Calculated properties

When a Si dangling bond (backed by three Si) near the interface of SiO2 on Si(001) (model 3) (0.8 Å into the Si from interface 2, total charge 0, reaction: Si• + HCl → Si-Cl + H) is calculated with RPBE + transition-state theory with a kT/h prefactor (remark: one path at one site in one model; the released atom ends up bonded, not free; may include a change elsewhere in the stack; not checked against measurements), the log10 of the ZPE-corrected reverse rate constant in s⁻¹ at 125 °C is 0.7 and the log10 of the ZPE-corrected reverse rate constant in s⁻¹ at 400 °C is 5.9. When a single O vacancy near where noncrystalline Al2O3 meets the (11-20) face of ZnO (5.5 Å into the ZnO from interface 1, total charge +2, reaction: H in the O vacancy + H on a nearby anion → the vacancy + H2) is calculated with r2SCAN + transition-state theory with a kT/h prefactor (remark: one path at one site in one model; not checked against measurements), the log10 of the ZPE-corrected reverse rate constant in s⁻¹ at 125 °C is 7.9 and the log10 of the ZPE-corrected reverse rate constant in s⁻¹ at 400 °C is 10.2.